Simulation summary

With DFT (r2SCAN), we obtain for Pb (Im-3m) a ρ_calc of 11.11 g cm⁻³, a decomposition energy ΔE_d (compound minus competing phases) of 42 meV per atom, a cohesion energy of 2.78 eV atom⁻¹ and an electronic density of states at the Fermi level N(E_F) of 0.58 per eV per atom. In the lab, Pb (Fm-3m) shows a density of 11.337 g/cm³ (289 K, specific gravity 60/60 F) and a cohesive energy of 2.02 eV per atom (heat of atomization).
With DFT (r2SCAN), we obtain for CaMo6S8 (R-3) a ρ_calc of 5.17 g cm⁻³, a decomposition energy ΔE_d (compound minus competing phases) of -17 meV per atom, a cohesion energy of 5.00 eV atom⁻¹ and an electronic density of states at the Fermi level N(E_F) of 0.68 per eV per atom.
With r2SCAN+U, we obtain for FeSbO4 (P2_12_12) a ρ_calc of 6.14 g cm⁻³ and a decomposition energy ΔE_d (compound minus competing phases) of 5 meV per atom. In the lab, FeSbO4 (rutile, P42/mnm) shows a density of 6 g/cm³ (powder).
Calculations on Zr6CuAl (Fm-3m) with DFT (PBEsol) yield a ρ_calc of 6.70 g cm⁻³ and an electronic density of states at the Fermi level N(E_F) of 0.69 per eV per atom.
Calculations on Pb2LuSbO6 (R3) with DFT (r2SCAN) yield a ρ_calc of 9.43 g cm⁻³, a decomposition energy ΔE_d (compound minus competing phases) of 21 meV per atom and a cohesion energy of 5.02 eV atom⁻¹.
With r2SCAN+U, we obtain for VCrF4 (P2_1/c) a ρ_calc of 3.92 g cm⁻³ and a decomposition energy ΔE_d (compound minus competing phases) of 15 meV per atom.
With DFT (r2SCAN), we obtain for Cs2UOCl4 (P4/mmm) a ρ_calc of 3.89 g cm⁻³ and a cohesion energy of 4.41 eV atom⁻¹.
With DFT (r2SCAN), we obtain for Ni4LaSi (Cmmm) a ρ_calc of 7.87 g cm⁻³, a decomposition energy ΔE_d (compound minus competing phases) of -15 meV per atom, a cohesion energy of 5.04 eV atom⁻¹ and an electronic density of states at the Fermi level N(E_F) of 0.64 per eV per atom.
With DFT (r2SCAN), we obtain for UB (C2/m) a ρ_calc of 15.69 g cm⁻³, a cohesion energy of 6.22 eV atom⁻¹ and an electronic density of states at the Fermi level N(E_F) of 0.853 per eV per atom.
With DFT (PBE), we obtain for MoKF5 (P4/mmm) a ρ_calc of 2.91 g cm⁻³, a decomposition energy ΔE_d (compound minus competing phases) of 5 meV per atom and a cohesion energy of 4.47 eV atom⁻¹.
With DFT (PBE), we obtain for NiTi2 (I4/mcm) a ρ_calc of 5.72 g cm⁻³, a decomposition energy ΔE_d (compound minus competing phases) of 31 meV per atom, a cohesion energy of 5.38 eV atom⁻¹ and an electronic density of states at the Fermi level N(E_F) of 1.51 per eV per atom.
Calculations on Sc6NiSi3 (Cmcm) (no spin) with DFT (PBE) yield a ρ_calc of 3.59 g cm⁻³, a cohesion energy of 4.97 eV atom⁻¹ and an electronic density of states at the Fermi level N(E_F) of 0.76 per eV per atom.
Calculations on CsMg2Mn2As3 (P4mm) with DFT (r2SCAN) yield a ρ_calc of 4.20 g cm⁻³, a decomposition energy ΔE_d (compound minus competing phases) of 14 meV per atom and a cohesion energy of 3.09 eV atom⁻¹.
Calculations on Cs3CoO6 (Ima2) with r2SCAN+U yield a ρ_calc of 3.58 g cm⁻³.
Calculations on BeTe (F-43m) with r2SCAN+rVV10 yield a ρ_calc of 5.06 g cm⁻³ and a cohesion energy of 3.66 eV atom⁻¹. In experiments on it, the density is 5.09 g/cm³ (zincblende, calculated (X-ray) density) and the cohesive energy is 661 kJ/mol, or 3.43 eV per atom (heats of formation).
With DFT (r2SCAN), we obtain for Pt2AuB2 (P63/mmc) (no spin) a ρ_calc of 15.43 g cm⁻³, a cohesion energy of 5.29 eV atom⁻¹ and an electronic density of states at the Fermi level N(E_F) of 0.33 per eV per atom.